Calculated properties

1. Nb2O5 (space group P21/m): hybrid DFT (HSE06) electronic permittivity 4.61, refractive index 2.15, birefringence 0.224, reflectance below the gap 0.133, electronic polarisability 11.3 Å³ per formula unit; vs lab value: Nb2O5 (B, C2/c): refractive index 2.64 (at 632.8 nm)
2. hexagonal gallium(III) phosphide: hybrid DFT (HSE06) electronic permittivity 8.75, refractive index 2.96, birefringence 0.060, reflectance below the gap 0.245, electronic polarisability 6.97 Å³ per formula unit; vs lab value: GaP (F-43m): electronic permittivity 9.1 (optical dielectric constant), refractive index 3.31 (visible)
3. SrCaTiO4 (space group I4mm): hybrid DFT (HSE06) electronic permittivity 4.23, refractive index 2.06, birefringence 0.018, reflectance below the gap 0.120, electronic polarisability 11.3 Å³ per formula unit
4. CaMnSi (space group P4/nmm): hybrid DFT (HSE06) electronic permittivity 15.7, refractive index 3.96, birefringence 0.590, reflectance below the gap 0.357, electronic polarisability 12.3 Å³ per formula unit